[RPA@r2SCAN] NaLiTa2O6 (sodium lithium tantalum oxide) (R3, no. 146), 1:1 superlattice: formation energy = -2.85 eV per atom
[HSE06] NiPtO4 (P-3m1), 1 + 1 superlattice: hole mass (harmonic mean over directions) = 1.883 m_e
[PBEsol] SiGeO4 (P2221, no. 17), 4:4 superlattice: hole mass (harmonic mean over directions) = 5.302 m_e
[BLYP] FeCoRuGe (P3m1), 3 + 3 superlattice: density of states within about 0.4 eV of the Fermi level = 0.900 states/eV per atom, spin polarisation near the Fermi level = -33.97 %, largest spin moment on one atom = 2.854 μB